DFT results

With HSE, we obtain for a Si vacancy near the SiO2/Si(111) interface (depth 0.7 Å in Si (interface 2), 1 O + 3 Si coordination) (remark: one site in one model; one charge is only metastable; a nearby site is lower; a lower state of another sort isn't counted; the defect moves or rebonds away from this site; this method missed its lab check; includes rebonding) an ε_vert(+2→+1) − EV(Si) of 0.11 eV, a structural relaxation energy after vertical charging, q = +2 to q = +1 of 0.84 eV and a mass-weighted atomic displacement on charge capture or emission, ΔQ (+2/+1) of 14.3 amu^½ Å.

Calculations on oxygen vacancy near the HfSiO4/Si(001) interface (1.2 Å deep in amorphous HfSiO4, measured from interface 2, the lower (001) face of Si, at a site with 1 Hf and 1 Si nearest neighbours) with HSE (remark: one site in one model; a metastable level; not converged with the cell's size; a lower structure may be missing; this method missed its lab check; includes rebonding) yield an ε_vert(+2→+1) − EV(Si) of 0.63 eV, a structural relaxation energy after vertical charging, q = +2 to q = +1 of 0.61 eV and a mass-weighted atomic displacement on charge capture or emission, ΔQ (+2/+1) of 14.3 amu^½ Å.

Calculations on H interstitial near the Si(111) interface with Si3N4 (4.1 Å into the Si from interface 2, bonded to 2 Si at charge +1, bonded to 1 Si at charge -1) with HSE (remark: one site in one model; its depth differs with its charge; this method missed its lab check; includes rebonding) yield an ε_vert(-1→0) − EV(Si) of 0.36 eV, a structural relaxation energy after vertical charging, q = -1 to q = 0 of 0.60 eV and a mass-weighted atomic displacement on charge capture or emission, ΔQ (0/-1) of 5.2 amu^½ Å.

Calculations on interstitial Si near the interface of Si4O5N2 on Si(001) (1.2 Å into the Si from interface 1, bonded to 1 N + 1 O + 1 Si at charge +2, bonded to 1 N + 3 Si at charge 0) with HSE (remark: one site in one model; a metastable level; this method missed its lab check; includes rebonding) yield an ε_vert(+2→+1) − EV(Si) of 0.81 eV, a structural relaxation energy after vertical charging, q = +2 to q = +1 of 0.38 eV and a mass-weighted atomic displacement on charge capture or emission, ΔQ (+2/+1) of 12.6 amu^½ Å.

With HSE, we obtain for a Si vacancy near the Si2N2O/Si(001) interface (2.3 Å into the Si from interface 1, Si coordination 4) (remark: one site in one model; a nearby site is lower; a lower state of another sort isn't counted; includes a wider rearrangement of the stack; not converged with the cell's size; this method missed its lab check) an ε_vert(+2→+1) − EV(Si) of 0.33 eV, a structural relaxation energy after vertical charging, q = +2 to q = +1 of 0.26 eV, an ε_vert(+1→+2) − EV(Si) of -0.19 eV, a structural relaxation energy after vertical charging, q = +1 to q = +2 of 0.26 eV and a mass-weighted atomic displacement on charge capture or emission, ΔQ (+2/+1) of 2.4 amu^½ Å.

Calculations on H interstitial near the Si(001) interface with HfO2 (0.8 Å into the amorphous HfO2 from interface 2, the lower (001) face of Si against HfO2, bonded to 1 O at charge +1, bonded to 2 Hf at charge -1) with HSE (remark: one site in one model; one charge is only metastable; its rebonding leaves an atom further out short of a bond; its depth differs with its charge; this method missed its lab check; includes rebonding) yield an ε_vert(0→-1) − EV(Si) of 0.95 eV, a structural relaxation energy after vertical charging, q = 0 to q = -1 of 1.31 eV and a mass-weighted atomic displacement on charge capture or emission, ΔQ (0/-1) of 26.0 amu^½ Å.